Compound; Space group; System; Method; Remark; Result
ruthenium monoaluminide; Pm-3m, cubic; F bound to the Ru vacancy, F next to 2 Al and 2 Ru; r²SCAN; not checked against measurements; "binding energy E_b between the vacancy and the F interstitial (zero-point vibrations omitted, positive if binding is favourable) 3.00 eV; binding energy E_b between the vacancy and the F interstitial (zero-point vibrations included, positive if binding is favourable) 3.02 eV"
β-trisilicon tetranitride; P63/m, hexagonal; B replacing Si, charge 0, spin 1/2, about Cs symmetry, nucleus: N with 1 B at 1.74 Å and 2 Si at 1.81 Å, with the most spin; HSE06; -; atomic p spin population ρ_p (PAW sphere) 0.499 electrons
a-InGaO (In:Ga = 1:2); -; "Ga atom (neighbours O at 1.91, 1.92, 1.94, 1.95 and 1.99 Å; nearest metal Ga at 2.92 Å; 2.41 Å from the defect) at interstitial H (charge +1; as a hydroxyl; nearest metals Ga at 2.4 Å, Ga at 2.4 Å, Ga at 2.7 Å, Ga at 2.8 Å and Ga at 3.0 Å)"; LAK on r²SCAN geometries; "such values missed their lab check; a learned potential made the glass; includes a lasting rearrangement of the glass"; "⁷¹Ga quadrupolar coupling constant C_Q 20.0 MHz; asymmetry parameter η of the electric field gradient tensor 0.25"
the third transition state in the aqueous cleavage of the Si-N bond of Si(NH2)2F-NHSiH3 (a cluster model of silicon nitride) by H3PO4; -; "1 further explicit water, etchant at 1 mol/L, associative path; at this point: Si-O forms"; ωB97M-V/SMD//B3LYP-D4; -; "WBI(Si–N_leaving) 0.81; IAO net charge q(Si) of the central atom 1.86 e; charge of the departing N atom in the intrinsic atomic orbital basis -1.19 e; forming-bond Si–O Wiberg index 0.04"
HCOOH adsorbed on the Mo (321) facet; -; -; optB88-vdW//rev-vdW-DF2; the same calculation in rev-vdW-DF2 missed its lab check on binding energies; "harmonic free energy of adsorption at 10 Pa and 200 °C -0.49 eV; harmonic free energy of adsorption at 10 Pa and 300 °C -0.22 eV; harmonic free energy of adsorption at 10 Pa and 400 °C 0.03 eV"
cubic BAs; F-43m; interstitial H, neutral, 1 unpaired electron; PBEsol (partly with r²SCAN force constants) + T-matrix and Boltzmann transport; "the same calculation in r2SCAN missed its lab check; leaves out scattering by the defect's spin or reorientation; from a small supercell, whose images affect the defect strongly; rough, as an atom is too loosely held to be harmonic"; "defect concentration at which κ_latt(300 K) is 10% below its defect-free value 9.3e+17 cm⁻³; defect concentration at which κ_latt(300 K) is 50% below its defect-free value 1e+19 cm⁻³"
amorphous HfO2 with 6.7 OH per nm²; -; "reaction [C5H13O2Si]* + Ru(tmm)(CO)3 → [C5H13O2Si]Ru(tmm)(CO)2* + CO (Ru(tmm)(CO)3 = tricarbonyl(trimethylenemethane)ruthenium) at a full inhibitor layer of trimethoxy(propyl)silane (bound by Si(nPr)(OMe)3 + H* → SiC5H13O2* + CH4O; 2.5 per nm²), 1.19 nm² cell"; rev-vdW-DF2//r²SCAN+rVV10; "not checked against measurements; one patch of a glass that a learned potential made"; "transition-state energy relative to the separated reactants 1.42 eV; barrier height measured from the adsorbed state 1.85 eV; reaction energy to the adsorbed products, relative to the separated reactants 1.29 eV; reaction energy from the separated reactants to the separated products 1.30 eV"
the reaction CCCCC* → CCCC* + C* on Si-terminated IrSi(011) (axes b < a < c); -; -; rev-vdW-DF2; not checked against measurements; Δ_rE for separately adsorbed species 0.92 eV